[r2SCAN meta-GGA] Sc2HfNi4Ge4 (space group Immm): ΔHf = -0.72 eV/atom
[r2SCAN+rVV10] CoLa4Te2 (space group I4/mmm): ΔHf = -0.99 eV/atom
[r2SCAN meta-GGA] Ba5Pt2In (space group I4/mcm): ΔHf = -0.67 eV/atom
[r2SCAN meta-GGA] Sn2MgY2 (space group P4/mbm): ΔHf = -0.73 eV/atom
[r2SCAN meta-GGA] Sn2Pd3S2 (space group I213): ΔHf = -0.44 eV/atom
[r2SCAN meta-GGA] Al5Ag4CuSr2 (space group Amm2): ΔHf = -0.29 eV/atom
[r2SCAN+U] VZnO3 (space group P-1): ΔHf = -2.16 eV/atom
[r2SCAN+U] K2CeInBr8 (space group P2/m): ΔHf = -1.71 eV/atom